Computed values

According to transition-state theory on PBEsol, a single Hf adatom at a B step (with a triangular microfacet) of Ti(0001) (remark: the same calculation in r2SCAN+rVV10 missed its lab check on barriers; the adatom is metastable, as it's lower once it enters or rearranges the surface; the prefactor is assumed, and may be tenfold off; only a scale, as the barrier is under 3 kT) has a rate per path of hopping on the terrace (25 °C) of 1.1e+12 s⁻¹, a rate per path of hopping on the terrace (100 °C) of 1.2e+12 s⁻¹, a rate per path of hopping on the terrace (250 °C) of 1.3e+12 s⁻¹ and a rate per path of hopping on the terrace (400 °C) of 1.3e+12 s⁻¹.

According to r²SCAN, an ordered substitutional alloy with Ge occupying 1/16 of the W sites in W (Im-3m, No. 229) (W15Ge (Pm-3m), neutral cell, [100] uniaxial tension with lateral and shear stresses relaxed) has a true tensile stress (at 15% tensile strain) of 25.6 GPa, a true tensile stress (at 16.2% tensile strain) of 25.3 GPa and a true tensile stress (at 17.5% tensile strain) of 24.4 GPa.

At the ωB97M-V/C-PCM//B3LYP-D4 level, the breaking of the Cd-Se bond in a cluster model of CdSe, Cd(OH)(H2O)2-SeH, on reaction with OH⁻ in the aqueous phase (hydrolysis in 1 M etchant with 3 extra explicit solvent waters) (remark: this method missed its lab check; the change with temperature is unreliable; the metal has fewer neighbors than in many solids, so may react far more easily than its film; the metal may hold too few waters; ωB97M-V's barriers on metals are below measured ones) shows a log10 of the Eyring rate per bond in s⁻¹ (80 °C, 1 mol/L of etchant) of 2.3.

According to r²SCAN, Sr/Nb co-substituted HfO2 (monoclinic, P21/c) with cation fractions of 6.25% and 12.5%, respectively (σ = 0, single SQS configuration, Hf26Nb4Sr2O64) (remark: not checked against measurements) has a shortest edge of the pseudocubic cell of 5.137 Å, a middle edge of the pseudocubic cell of 5.202 Å and a longest edge of the pseudocubic cell of 5.299 Å.

At the PBEsol ΔSCF on r²SCAN+rVV10 geometries level, a Si atom (bonded to 3 Cl and Si) of intact adsorbed Si2Cl6 on bare GaN(10-10) (coverage 1.01 per nm²) (remark: its lab check passed, but had no case like this; partly dissociated, with a bond stretched by over 18%; at best metastable, as a reacted form is lower) shows a core-level Si 2p3/2 binding energy (from the vacuum level of the adsorbate-free surface, calibrated to one measured line) of 107.58 eV.

At the r²SCAN+rVV10 level, one CH4 molecule on a defect-free, unsupported hexagonal SiO2 bilayer membrane (at the in-pore minimum) shows a widening of the opening (mean in-plane move of the nearest O atoms away from the guest) of 0.07 Å.

At the harmonic transition-state theory on RPBE//rev-vdW-DF2 level, the dissociation of adsorbed MoO2Br2 into adsorbed MoOBr2 and O on Al-precovered Mo(110) (14.3 Al atoms per nm²) (lateral cell area: 1.12 nm²) (remark: the barrier may be far too high, as the top wasn't joined to the reactant; no saddle, as the path falls straight to the products; may be too fast, as any rise to the separated fragments isn't counted) shows a log10 of the reaction probability per collision from the gas (300 °C) of 0.0.

According to r²SCAN on HSE06 geometries, germanium replacing gallium adjacent to zinc replacing gallium (Ge_Ga–Zn_Ga) in monoclinic Ga2O3 (charge +1, spin 1/2, on the Ga site with 4 O at a mean 1.84 Å and the Ga site with 4 O at a mean 1.84 Å, about C1 symmetry, nucleus: Zn with 4 O at 1.87 to 2.01 Å, part of the defect, 2.01 Å from the atom with the most spin) (remark: the isotropic part lacks core polarization) has an isotropic ⁶⁷Zn hyperfine coupling a of -13.8 MHz and an axial ⁶⁷Zn hyperfine coupling b (A∥ = a + 2b) of -2.17 MHz.